Formula & Symmetry & Case & Method & Computed energy band gap [eV] \\
\hline
SnZnSSe & P3m1 & +2% biaxial strain in the (0001) plane & hybrid DFT (HSE06) & 1.4 \\